## LaScO3/Ba0.5Sr0.5TiO3 on LaGa0.5Sc0.5O3(001)
a dielectric-dependent hybrid+SOC results
remark: this method failed a lab check: barrier for electrons
electron barrier from the first layer into the second: -2.641 eV

## In<sub>0.625</sub>Ga<sub>0.375</sub>As/InAs<sub>0.9375</sub>Sb<sub>0.0625</sub> on a (001) InAs substrate
HSE06+SOC results
electron barrier from the first layer into the second: -0.031 eV
hole barrier from the first layer into the second: 0.046 eV
theoretical first layer's gap: 0.197 eV
theoretical second layer's gap: 0.212 eV

## In<sub>0.0625</sub>Ga<sub>0.9375</sub>As<sub>0.875</sub>P<sub>0.125</sub>/GaAs<sub>0.8125</sub>Sb<sub>0.1875</sub> on a (110) GaAs substrate
HSE06+SOC results
electron barrier from the first layer into the second: 0.072 eV
hole barrier from the first layer into the second: -0.353 eV
theoretical first layer's gap: 1.323 eV
theoretical second layer's gap: 1.042 eV

## InAs/In<sub>0.125</sub>Ga<sub>0.875</sub>As<sub>0.125</sub>Sb<sub>0.875</sub> on a (001) GaSb substrate
HSE06+SOC results
electron barrier from the first layer into the second: 0.684 eV
hole barrier from the first layer into the second: -0.543 eV
theoretical first layer's gap: 0.263 eV
theoretical second layer's gap: 0.404 eV

## AlSb/InAs on a (001) Al<sub>0.875</sub>Ga<sub>0.125</sub>Sb substrate
HSE06+SOC results
electron barrier from the first layer into the second: -1.463 eV
hole barrier from the first layer into the second: 0.117 eV
theoretical first layer's gap: 1.533 eV
theoretical second layer's gap: 0.187 eV
experiment: the interface of AlSb with InAs: conduction band offset = 1.35 eV (AlSb's edge is the higher, InAs Gamma minimum to AlSb X minima); the interface of InAs with AlSb: valence band offset = 0.11 eV (AlSb's edge is the higher, 300 K)

## In<sub>0.0625</sub>Ga<sub>0.9375</sub>P<sub>0.125</sub>Sb<sub>0.875</sub>/GaSb on a (110) GaSb substrate
HSE06+SOC results
electron barrier from the first layer into the second: 0.202 eV
hole barrier from the first layer into the second: -0.020 eV
theoretical first layer's gap: 0.411 eV
theoretical second layer's gap: 0.593 eV

## InAs<sub>0.75</sub>Sb<sub>0.25</sub>/AlAs<sub>0.4375</sub>Sb<sub>0.5625</sub> on a (001) InAs substrate
HSE06+SOC results
electron barrier from the first layer into the second: 1.012 eV
hole barrier from the first layer into the second: 0.261 eV
theoretical first layer's gap: 0.063 eV
theoretical second layer's gap: 1.336 eV

## Al<sub>0.3125</sub>Ga<sub>0.6875</sub>Sb/Al<sub>0.1875</sub>Ga<sub>0.8125</sub>Sb on a (001) InAs substrate
HSE06+SOC results
electron barrier from the first layer into the second: -0.130 eV
hole barrier from the first layer into the second: -0.055 eV
theoretical first layer's gap: 0.996 eV
theoretical second layer's gap: 0.810 eV

## CdS<sub>0.0625</sub>Se<sub>0.9375</sub>/ZnTe on a (001) ZnTe substrate
HSE06+SOC results
electron barrier from the first layer into the second: 1.378 eV
hole barrier from the first layer into the second: -0.802 eV
theoretical first layer's gap: 1.413 eV
theoretical second layer's gap: 1.989 eV

## Zn<sub>0.625</sub>Cd<sub>0.25</sub>Mg<sub>0.125</sub>S<sub>0.125</sub>Se<sub>0.8125</sub>Te<sub>0.0625</sub>/Hg<sub>0.25</sub>Zn<sub>0.375</sub>Mg<sub>0.375</sub>S<sub>0.0625</sub>Se<sub>0.9375</sub> on a (001) InP substrate
HSE06+SOC results
electron barrier from the first layer into the second: -0.246 eV
hole barrier from the first layer into the second: 0.137 eV
theoretical first layer's gap: 1.944 eV
theoretical second layer's gap: 1.834 eV

## In0.375Al0.625P/AlAs on GaAs(001)
HSE06+SOC results
electron barrier from the first layer into the second: 0.087 eV
hole barrier from the first layer into the second: -0.256 eV
theoretical first layer's gap: 2.141 eV
theoretical second layer's gap: 1.971 eV

## Hg<sub>0.125</sub>Zn<sub>0.5</sub>Mg<sub>0.375</sub>S<sub>0.6875</sub>Se<sub>0.3125</sub>/ZnS<sub>0.125</sub>Se<sub>0.875</sub> on a (001) GaAs substrate
HSE06+SOC results
electron barrier from the first layer into the second: 0.249 eV
hole barrier from the first layer into the second: -0.527 eV
theoretical first layer's gap: 2.640 eV
theoretical second layer's gap: 2.362 eV